DFT results

CoMnGe (No. 189) by MACE-MPA-0 (machine-learned potential) => bulk modulus 142 GPa
tetragonal CsAuBr3 perovskite (I4/mmm), (100) surface, 15.3 Å film by r²SCAN => mean distance to the nearest neighbour 2.741 Å, distance between the film's outermost nuclei 15.13 Å, shortest distance between two atoms 2.415 Å
Au₂RbAsS₄ (No. 23) by PBEsol+D3 => hole mass (harmonic mean over directions) 0.835 m_e
Zn₃CdSTe₃ (No. 6), neutral Zn vacancy (site 3 of 3), 32-atom cell, μi = μi(pure element) by LDA (remark: doubtful: it includes the strain energy of another functional's geometry) => formation energy 2.70 eV
Au₃Mn (No. 139) by HSE06 (remark: doubtful: it includes the strain energy of another functional's geometry) => formation energy -0.25 eV per atom
Fe4Co4PtNi (Amm2), (010) surface, 7.2 Å film by r²SCAN (remark: doubtful: it includes the strain energy of another functional's geometry) => surface energy 2.35 J/m²
SnZrS₂Te₂ (No. 6) by r2SCAN+D3(BJ) => density of states within about 0.2 eV of the Fermi level 0.256 states/eV per atom
InSrP (No. 129), (100) slab, 6.4 Å thick by r²SCAN => work function 3.69 eV